First-principles data

formula  symmetry  system  method  DOS near EF (about ±0.4 eV) [states/eV per atom]
Ba2Zn6Sn3  No. 157  lanthanum replacing barium, substituted fraction x = 1/6  GGA-PBEsol  0.296
TiNbAl4  Pm  -  GGA-PBEsol  0.441